{"compound": "C4GeSi5", "space_group": "Cm", "system": "+0.8% (001) biaxial strain", "method": "PET-OMAD-S (machine-learned potential)", "volume per atom [Å3/atom]": 12}